bismuth oxysulphide (I4/mmm) / SevenNet-0 (machine-learned potential) / formation energy from the elements -0.99 eV/atom
ordered Mg0.75Zn0.25O (Pm-3m), neutral Mg monovacancy, calculated in a cell of 32 atoms / DFT-PBE (remark: doubtful: the moment doesn't fit the electron count, so bands are partly filled on this k-mesh) / net μ_spin per cell 1.027 μ_B / largest atomic spin magnetic moment 0.067 μ_B
delafossite silver chromium dioxide, Hg-on-Ag substitution, substitution level 1/7 / DFT-PBE (remark: not the ground state) / net μ_spin per cell 20 μ_B / largest atomic spin magnetic moment 2.799 μ_B
quaternary Heusler MnFeCoSi, neutral Mn monovacancy, 32-atom simulation cell, with respect to the elemental phases / PET-OMat-S (machine-learned potential) / defect formation enthalpy ΔHf 0.95 eV
MgTiO3 (R32) / DFT-PBEsol / crystallographic density Dx 3.928 g/cm³ / average nearest-neighbor distance 1.968 Å / a-axis lattice constant 5.084 Å / c 13.62 Å / mean nearest-neighbour (NN) distance of titanium for a coordination number of 6 1.971 Å; vs experiment: MgTiO3 (R-3): density 3.85 g/cm³
ordered Mg0.5Cd0.5Te (R3m), Ga-on-Mg substitution, +0.75% (0001) biaxial strain ({111} of the parent cubic lattice), 1 out of 7 replaced / HSE06+D3(BJ) / calculated largest spacing between adjacent energy levels near the Fermi level 1.471 eV / calculated energy of the lowest unoccupied state relative to the highest occupied state 0.000 eV / net μ_spin per cell 1 μ_B / largest atomic spin magnetic moment 0.163 μ_B
molybdenum monoarsenide (P6_3/mmc), W-on-Mo substitution (site 2 of 2), substitution level 1/16 / DFT-PBE (remark: doubtful: it includes the strain energy of another functional's geometry) / substitutional energy 0.75 eV
ordered Hf0.5Zr0.5S1.5Se0.5 (P3m1) / HSE06@PBE / calculated largest spacing between adjacent energy levels near the Fermi level 1.233 eV / calculated energy of the lowest unoccupied state relative to the highest occupied state 1.233 eV
SnSi4C5 (R3m), In substituting for Sn, 1 in 4 / DFT-PBE (remark: doubtful) / substitutional energy 0.66 eV
Fe2CuNi (P4/mmm), (110) facet, 3.6 Å slab / DFT (LDA) / density of states N(E) averaged over approximately EF ± 0.2 eV 0.990 states/eV per atom / spin polarization near the Fermi level -70.66 % / largest atomic spin magnetic moment 3.016 μ_B
Cu6GaSn (P-6m2) / DFT-PBEsol / density of states N(E) averaged over approximately EF ± 0.4 eV 0.304 states/eV per atom
FeNi3B4 (Pm), Co-on-Fe substitution, substitution level 1/4 / DFT-r2SCAN / density of states N(E) averaged over approximately EF ± 0.4 eV 0.324 states/eV per atom / spin polarization near the Fermi level -6.60 % / net μ_spin per cell 4.301 μ_B / largest atomic spin magnetic moment 1.635 μ_B